Calculated properties

PtV3B4 (Pmmm, orthorhombic); SOGGA (remark: doubtful: it includes the strain energy of another functional's geometry); ΔEf: -0.77 eV atom⁻¹
IrSnF6 (R-3, rhombohedral), in the PbIrF6 lattice; GGA-PBEsol; electronic density of states near the Fermi level (within about 0.2 eV): 0.866 states/eV per atom; DOS spin polarization near EF: -55.06 %; maximum local spin moment: 0.516 μ_B